1. (0001) surface of AlN with three fluorine atoms for every four outermost aluminum atoms, Cl atom (bonded to Zr, and to Al of the surface; one of 2 alike) of intact adsorbed ZrCl4, adsorption density 1.00 nm⁻²: r2SCAN ΔSCF on r2SCAN+rVV10 geometries (remark: not checked against measurements; the slab has an unscreened polarization field; a bond of the surface opens) E<sub>B</sub>(Cl 2p3/2) − E<sub>B</sub>(Cl 2p3/2, Cl bonded to Zr in ZrCl<sub>4</sub> gas) -0.42 eV, initial-state contribution to the Cl 2p3/2 core-level shift relative to Cl bonded to Zr in gas-phase ZrCl<sub>4</sub> 0.66 eV, final-state contribution to the Cl 2p3/2 core-level shift relative to Cl bonded to Zr in gas-phase ZrCl<sub>4</sub> -1.08 eV
2. Si<sub>0.5</sub>Ge<sub>0.5</sub>(100) with every Si–Ge dimer saturated by OH (on Si) and H (on Ge), adjacent dimers in a row oppositely oriented, Cl atom (in Cl3Ti; bonded to Ti; accepting an H bond from O; one of 3 alike) of the adsorbed product of the step O-H* + TiCl4 → O-TiCl3* + HCl, adsorption density 0.82 nm⁻²: r2SCAN ΔSCF on r2SCAN+rVV10 geometries (remark: not checked against measurements; one random arrangement of the alloy; the product may have lower forms; less sure, as electrons probably drifted into a level that the hole pulls down) E<sub>B</sub>(Cl 2p3/2) − E<sub>B</sub>(Cl 2p3/2, Cl bonded to Ti in TiCl<sub>4</sub> gas) -2.17 eV, final-state contribution to the Cl 2p3/2 core-level shift relative to Cl bonded to Ti in gas-phase TiCl<sub>4</sub> -1.52 eV
3. θ-TaN(0001), with a full layer of NH in the places of the next N, Cl atom (in Cl3Ta; bonded to Ta; accepting an H bond from N; Cl-Ta 2.39 Å; one of 2 alike) of the adsorbed product of the step N-TaCl4* + H → N-TaCl3* + HCl (earlier: TaCl5 binds at N-H and loses Cl as HCl), adsorption density 1.12 nm⁻²: PBEsol ΔSCF on r2SCAN+rVV10 geometries (remark: not checked against measurements; an idealized termination; the program warned about the relaxation's electronic state; the slab is probably too thin, so it may be 0.4 eV off; the product may have lower forms) ΔE<sub>B</sub>(Cl 2p3/2) + Φ(adsorbate-free surface), relative to the average over 5 Cl bonded to Ta in gaseous TaCl<sub>5</sub> -5.04 eV
4. hydroxylated (-111) face of monoclinic-phase ZrO<sub>2</sub> bearing 4.5 bridging OH groups per square nanometer, Cl atom (bonded to Cl, and to O and Zr of the surface) of intact adsorbed Cl2, adsorption density 0.75 nm⁻²: PBEsol ΔSCF on r2SCAN+rVV10 geometries (remark: not checked against measurements; at best metastable, as a reacted form is lower; a bond of the surface opens; less sure, as electrons probably drifted into a level that the hole pulls down) BE(Cl 2p3/2) − BE(Cl 2p3/2, Cl bonded to Cl in Cl<sub>2</sub> gas) -2.83 eV
5. bare wurtzite ZnO(10-10), Cl atom (bonded to Hf, and to Zn of the surface; one of 4 alike) of intact adsorbed HfCl4, coverage 0.75 per nm²: PBEsol ΔSCF on r2SCAN+rVV10 geometries (remark: not checked against measurements) E<sub>B</sub>(Cl 2p3/2) − E<sub>B</sub>(Cl 2p3/2, Cl bonded to Hf in HfCl<sub>4</sub> gas) -1.84 eV
6. α-cristobalite SiO<sub>2</sub> (101) with silanol number α<sub>OH</sub> = 4.9 nm⁻² (single silanols), Cl atom (in Cl2HO3Si; bonded to Si; one of 2 alike) of the adsorbed product of the step O-SiHCl2* + O3 → O-SiCl2(OOOH)* (earlier: SiHCl3 binds at O-H and loses Cl as HCl), adsorption density 0.61 nm⁻²: r2SCAN ΔSCF on r2SCAN+rVV10 geometries (remark: not checked against measurements; the product may have lower forms) E<sub>B</sub>(Cl 2p3/2) − E<sub>B</sub>(Cl 2p3/2, Cl bonded to Si in SiHCl<sub>3</sub> gas) -0.53 eV, initial-state contribution to the Cl 2p3/2 core-level shift relative to Cl bonded to Si in gas-phase SiHCl<sub>3</sub> -0.02 eV, final-state contribution to the Cl 2p3/2 core-level shift relative to Cl bonded to Si in gas-phase SiHCl<sub>3</sub> -0.51 eV
7. pristine TiN(100), Cl atom (bonded to Si, and to Ti of the surface; one of 2 alike) of intact adsorbed SiMe2Cl2, adsorption density 0.86 nm⁻²: RPBE ΔSCF on r2SCAN+rVV10 geometries (remark: not checked against measurements; partly dissociated, with a bond stretched by over 18%; at best metastable, as a reacted form is lower) core-level Cl 2p3/2 binding-energy shift (relative to Cl bonded to Si in gaseous SiMe2Cl2, after adding the adsorbate-free surface's work function) -3.86 eV
8. bare m-HfO<sub>2</sub>(-111) surface, Cl atom (in Cl3Ti; bonded to Ti, and to 2 Hf of the surface) of the adsorbed product of the step TiCl3* → TiCl2* + Cl* (earlier: TiCl4 dissociates at its bond to Cl), adsorption density 0.76 nm⁻²: PBEsol ΔSCF on r2SCAN+rVV10 geometries (remark: not checked against measurements; the product may have lower forms) E<sub>B</sub>(Cl 2p3/2) − E<sub>B</sub>(Cl 2p3/2, Cl bonded to Ti in TiCl<sub>4</sub> gas) -2.22 eV
9. zinc-blende ZnS(110) with 1 H<sub>2</sub>S per top Zn (⅓ dissociated into SH and H), Cl atom (in Cl4Hf; bonded to Hf; Cl-Hf 2.37 Å) of reacted HfCl4 (turned into Cl4H2HfS (with H2S from the slab, on S and Zn)), adsorption density 0.82 nm⁻²: PBEsol ΔSCF on r2SCAN+rVV10 geometries (remark: not checked against measurements; the surface is metastable, as it has a lower form; other products may be lower) E<sub>B</sub>(Cl 2p3/2) − E<sub>B</sub>(Cl 2p3/2, Cl bonded to Hf in HfCl<sub>4</sub> gas) -2.28 eV
10. clean β-Si<sub>3</sub>N<sub>4</sub>(10-10) surface, Cl atom (bonded to Si of the surface) of reacted SiH2Cl2 (split into ClH2Si (on N) and Cl (on Si)), adsorption density 0.76 nm⁻²: HSE06 ΔSCF on r2SCAN+rVV10 geometries (remark: not checked against measurements; other products may be lower) E<sub>B</sub>(Cl 2p3/2) − E<sub>B</sub>(Cl 2p3/2, Cl bonded to Si in SiH<sub>2</sub>Cl<sub>2</sub> gas) -1.05 eV
11. clean Co(0001), Cl atom (bonded to W) of intact adsorbed WCl5, adsorption density 1.19 nm⁻²: PBEsol ΔSCF on r2SCAN+rVV10 geometries (remark: not checked against measurements; a charge-transfer final state, so the main line may lie higher) BE(Cl 2p3/2) + Φ(adsorbate-free surface) − BE(Cl 2p3/2, Cl bonded to H in HCl gas) -4.43 eV
12. (111) facet of MgO, hydroxylated to 13.1 bridging OH per nm², Cl atom (bonded to Si; accepting 2 H bonds from O; Cl-Si 2.25 Å) of intact adsorbed SiH2Cl2, adsorption density 1.09 nm⁻²: r2SCAN ΔSCF on r2SCAN+rVV10 geometries (remark: not checked against measurements; at best metastable, as a reacted form is lower; a bond of the surface opens) E<sub>B</sub>(Cl 2p3/2) − E<sub>B</sub>(Cl 2p3/2, Cl bonded to Si in SiH<sub>2</sub>Cl<sub>2</sub> gas) -4.89 eV, initial-state contribution to the Cl 2p3/2 core-level shift relative to Cl bonded to Si in gas-phase SiH<sub>2</sub>Cl<sub>2</sub> -3.66 eV, final-state contribution to the Cl 2p3/2 core-level shift relative to Cl bonded to Si in gas-phase SiH<sub>2</sub>Cl<sub>2</sub> -1.23 eV
13. F/Si(100)-(2×1) (1 ML, one F per dimer atom), Cl atom (bonded to Ta; Cl-Ta 2.37 Å; one of 4 alike) of intact adsorbed TaCl5, adsorption density 0.85 nm⁻²: PBEsol ΔSCF on r2SCAN+rVV10 geometries (remark: not checked against measurements) ΔBE Cl 2p3/2 vs. gaseous TaCl<sub>5</sub> reference averaged over 5 Cl atoms bonded to Ta -1.27 eV
14. bare diamond(100), with symmetric dimers (2×1), Cl atom (in CH2AlCl; bonded to Al) of reacted AlMe2Cl (split into CH2AlCl (on C), CH3 (on C) and H (on C)), adsorption density 0.99 nm⁻²: HSE06 ΔSCF on r2SCAN+rVV10 geometries (remark: not checked against measurements; other products may be lower) gas-phase-referenced Cl 2p3/2 CLS (Me2AlCl, Cl bonded to Al) -0.08 eV
15. Ir(111) with a quarter monolayer of O adsorbed at fcc hollows in a (2×2) pattern, Cl atom (bonded to Ta; Cl-Ta 2.28 Å; one of 2 alike) of intact adsorbed TaCl5, adsorption density 0.98 nm⁻²: PBEsol ΔSCF on r2SCAN+rVV10 geometries (remark: not checked against measurements; at best metastable, as a reacted form is lower; a bond of the surface opens) ΔE<sub>B</sub>(Cl 2p3/2) + Φ(adsorbate-free surface), relative to the average over 5 Cl bonded to Ta in gaseous TaCl<sub>5</sub> -2.00 eV
16. clean Ta(110), Cl atom (bonded to 3 Ta of the surface; one of 2 alike) of reacted Cl2 (split into 2 × Cl (on Ta)), adsorption density 0.81 nm⁻²: RPBE ΔSCF on r2SCAN+rVV10 geometries (remark: not checked against measurements; other products may be lower) Cl 2p3/2 XPS BE shift (ref. Cl bonded to Cl in Cl<sub>2</sub> gas, adsorbate-free surface WF added) -3.44 eV
17. clean Rh(111), Cl atom (in Cl2OW; bonded to W) of reacted WOCl4 (split into Cl2OW (on Rh) and 2 × Cl (on Rh)), adsorption density 1.01 nm⁻²: RPBE ΔSCF on r2SCAN+rVV10 geometries (remark: not checked against measurements; other products may be lower) BE(Cl 2p3/2) + Φ(adsorbate-free surface) − BE(Cl 2p3/2, Cl bonded to W in WOCl<sub>4</sub> gas) -2.21 eV
18. clean W(110), Cl atom (in Cl2Nb; bonded to Nb, and to W of the surface; one of 2 alike) of reacted NbCl5 (split into Cl2Nb (on W) and 3 × Cl (on W)), adsorption density 0.88 nm⁻²: RPBE ΔSCF on r2SCAN+rVV10 geometries (remark: not checked against measurements; other products may be lower) ΔE<sub>B</sub>(Cl 2p3/2) + Φ(adsorbate-free surface), relative to the average over 5 Cl bonded to Nb in gaseous NbCl<sub>5</sub> -1.93 eV
19. clean Mo(110), Cl atom (bonded to 3 Mo of the surface; one of 4 alike) of reacted WCl6 (split into Cl2W (on Mo) and 4 × Cl (on Mo)), adsorption density 0.89 nm⁻²: r2SCAN ΔSCF on r2SCAN+rVV10 geometries (remark: not checked against measurements; other products may be lower) BE(Cl 2p3/2) + Φ(adsorbate-free surface) − BE(Cl 2p3/2, Cl bonded to W in WCl<sub>6</sub> gas) -1.71 eV, Cl 2p3/2 BE shift, initial-state part (adsorbate-free surface WF added, reference: Cl bonded to W in gas-phase WCl<sub>6</sub>) 0.46 eV, Cl 2p3/2 BE shift due to final-state effects, referenced to Cl bound to W in WCl<sub>6</sub> vapor (WF of the adsorbate-free surface added to the BE) -2.17 eV
20. clean β-Ga<sub>2</sub>O<sub>3</sub>(010) surface, Cl atom (in Cl4Ta; bonded to Ta, and to Ga of the surface; Cl-Ta 2.71 Å, Cl-surface Ga 2.26 Å) of reacted TaCl5 (split into Cl4Ta (on Ga and O) and Cl (on Ga)), adsorption density 0.73 nm⁻²: r2SCAN ΔSCF on r2SCAN+rVV10 geometries (remark: not checked against measurements; the surface is metastable, as it has a lower form; other products may be lower) ΔBE Cl 2p3/2 vs. gaseous TaCl<sub>5</sub> reference averaged over 5 Cl atoms bonded to Ta -1.05 eV, Cl 2p3/2 initial-state CLS relative to the Cl bonded to Ta in the free TaCl<sub>5</sub> molecule, mean of 5 such atoms -0.12 eV, core-hole screening (final-state) term of the Cl 2p3/2 shift relative to Cl bonded to Ta in gaseous TaCl<sub>5</sub>, a 5-atom average -0.93 eV
21. fluorinated bixbyite Y2O3(111), with 3.1 bridging F per nm², Cl atom (in ClMoO2; bonded to Mo) of reacted MoO2Cl2 (split into ClMoO2 (on O and Y) and Cl (on Y)), coverage 0.52 per nm²: r2SCAN ΔSCF on r2SCAN+rVV10 geometries (remark: not checked against measurements; other products may be lower) E<sub>B</sub>(Cl 2p3/2) − E<sub>B</sub>(Cl 2p3/2, Cl bonded to Mo in MoO<sub>2</sub>Cl<sub>2</sub> gas) -1.71 eV, initial-state contribution to the Cl 2p3/2 core-level shift relative to Cl bonded to Mo in gas-phase MoO<sub>2</sub>Cl<sub>2</sub> -0.68 eV, final-state contribution to the Cl 2p3/2 core-level shift relative to Cl bonded to Mo in gas-phase MoO<sub>2</sub>Cl<sub>2</sub> -1.03 eV
22. clean Pd(111), Cl atom (in Cl3Si; bonded to Si, and to Pd of the surface) of reacted SiCl4 (split into Cl3Si (on Pd) and Cl (on Pd)), adsorption density 0.95 nm⁻²: PBEsol ΔSCF on r2SCAN+rVV10 geometries (remark: not checked against measurements; other products may be lower) BE(Cl 2p3/2) + Φ(adsorbate-free surface) − BE(Cl 2p3/2, Cl bonded to Si in SiCl<sub>4</sub> gas) -3.04 eV
23. clean Pt(111), Cl atom (bonded to 3 Pt of the surface) of the adsorbed product of the step SiCl4 → SiCl3* + Cl*, adsorption density 0.94 nm⁻²: PBEsol ΔSCF on r2SCAN+rVV10 geometries (remark: not checked against measurements; the program warned about the relaxation's electronic state; the product may have lower forms) BE(Cl 2p3/2) + Φ(adsorbate-free surface) − BE(Cl 2p3/2, Cl bonded to Si in SiCl<sub>4</sub> gas) -2.29 eV
24. clean Al(111), Cl atom (in Cl2HSi; bonded to Si, and to Al of the surface) of reacted SiHCl3 (split into Cl2HSi (on Al) and Cl (on Al)), adsorption density 0.91 nm⁻²: PBEsol ΔSCF on r2SCAN+rVV10 geometries (remark: not checked against measurements; other products may be lower) BE(Cl 2p3/2) + Φ(adsorbate-free surface) − BE(Cl 2p3/2, Cl bonded to Si in SiHCl<sub>3</sub> gas) -3.05 eV
25. clean Ti(0001), Cl atom (bonded to 3 Ti of the surface) of the adsorbed product of the step MoCl5 → MoCl4* + Cl*, adsorption density 0.84 nm⁻²: r2SCAN ΔSCF on r2SCAN+rVV10 geometries (remark: not checked against measurements; the product may have lower forms) BE(Cl 2p3/2) + Φ(adsorbate-free surface) − BE(Cl 2p3/2, Cl bonded to H in HCl gas) -3.18 eV, Cl 2p3/2 BE shift, initial-state part (adsorbate-free surface WF added, reference: Cl bonded to H in gas-phase HCl) 0.92 eV, Cl 2p3/2 BE shift due to final-state effects, referenced to Cl bound to H in HCl vapor (WF of the adsorbate-free surface added to the BE) -4.10 eV
26. pristine CoSi<sub>2</sub>(111) terminated by a complete Si–Co–Si triple layer, Cl atom (bonded to Mo) of intact adsorbed MoOCl4, adsorption density 0.91 nm⁻²: RPBE ΔSCF on r2SCAN+rVV10 geometries (remark: not checked against measurements; partly dissociated, with a bond stretched by over 18%; at best metastable, as a reacted form is lower; a charge-transfer final state, so the main line may lie higher) BE(Cl 2p3/2) + Φ(adsorbate-free surface) − BE(Cl 2p3/2, Cl bonded to Mo in MoOCl<sub>4</sub> gas) -2.96 eV
27. bare NiSi(010), in the setting Pnma, whose b is the shortest axis, Cl atom (bonded to Si of the surface) of reacted NbCl5 (split into Cl3Nb (on Ni and Si), Cl (on Si) and Cl (on Ni and Si)), coverage 0.89 per nm²: RPBE ΔSCF on r2SCAN+rVV10 geometries (remark: not checked against measurements; the thin slab distorts; the surface is metastable, as it has a lower form; other products may be lower) ΔE<sub>B</sub>(Cl 2p3/2) + Φ(adsorbate-free surface), relative to the average over 5 Cl bonded to Nb in gaseous NbCl<sub>5</sub> -2.83 eV
28. hydroxylated hexagonal La2O3(0001), with 10.0 OH per nm², Cl atom (bonded to La of the surface; accepting 4 H bonds from O) of reacted SiCl4 (split into Cl3Si (on O) and Cl (on La)), coverage 0.83 per nm²: r2SCAN ΔSCF on r2SCAN+rVV10 geometries (remark: not checked against measurements; one of several forms of this termination; the surface is metastable, as it has a lower form; other products may be lower; a little less sure, as it converged slowly) E<sub>B</sub>(Cl 2p3/2) − E<sub>B</sub>(Cl 2p3/2, Cl bonded to Si in SiCl<sub>4</sub> gas) -5.66 eV, final-state contribution to the Cl 2p3/2 core-level shift relative to Cl bonded to Si in gas-phase SiCl<sub>4</sub> -1.50 eV
29. hydroxyl-terminated α-Al<sub>2</sub>O<sub>3</sub>(0001) at a bridging OH coverage of 15.3 nm⁻², Cl atom (in Cl4Ta; bonded to Ta; accepting an H bond from O; one of 4 alike) of the adsorbed product of the step O-H* + TaCl5 → O-TaCl4* + HCl, adsorption density 0.73 nm⁻²: HSE06 ΔSCF on r2SCAN+rVV10 geometries (remark: not checked against measurements; the product may have lower forms) ΔBE Cl 2p3/2 vs. gaseous TaCl<sub>5</sub> reference averaged over 5 Cl atoms bonded to Ta -3.55 eV
30. bare Ru(0001), Cl atom (in Cl4W; bonded to W, and to Ru of the surface; one of 3 alike) of reacted WCl6 (split into Cl4W (on Ru) and 2 × Cl (on Ru)), coverage 0.99 per nm²: r2SCAN ΔSCF on r2SCAN+rVV10 geometries (remark: not checked against measurements; other products may be lower) BE(Cl 2p3/2) + Φ(adsorbate-free surface) − BE(Cl 2p3/2, Cl bonded to W in WCl<sub>6</sub> gas) -1.82 eV, Cl 2p3/2 BE shift, initial-state part (adsorbate-free surface WF added, reference: Cl bonded to W in gas-phase WCl<sub>6</sub>) 0.36 eV, Cl 2p3/2 BE shift due to final-state effects, referenced to Cl bound to W in WCl<sub>6</sub> vapor (WF of the adsorbate-free surface added to the BE) -2.18 eV
31. GaN(10-10) with one NH<sub>2</sub> on each surface Ga atom and one H on each surface N atom, Cl atom (bonded to Hf; one of 2 alike) of intact adsorbed HfCl4, adsorption density 1.01 nm⁻²: r2SCAN ΔSCF on r2SCAN+rVV10 geometries (remark: not checked against measurements) E<sub>B</sub>(Cl 2p3/2) − E<sub>B</sub>(Cl 2p3/2, Cl bonded to Hf in HfCl<sub>4</sub> gas) -3.63 eV, initial-state contribution to the Cl 2p3/2 core-level shift relative to Cl bonded to Hf in gas-phase HfCl<sub>4</sub> -2.53 eV, final-state contribution to the Cl 2p3/2 core-level shift relative to Cl bonded to Hf in gas-phase HfCl<sub>4</sub> -1.10 eV
32. bare C54-phase TiSi<sub>2</sub>(001), Cl atom (in Cl3Mo; bonded to Mo, and to Ti of the surface; one of 2 alike) of reacted MoCl5 (split into Cl3Mo (on Si and Ti) and 2 × Cl (on Ti)), adsorption density 0.64 nm⁻²: RPBE ΔSCF on r2SCAN+rVV10 geometries (remark: not checked against measurements; the thin slab distorts; the surface is metastable, as it has a lower form; may be in another magnetic state; other products may be lower) BE(Cl 2p3/2) + Φ(adsorbate-free surface) − BE(Cl 2p3/2, Cl bonded to H in HCl gas) -5.00 eV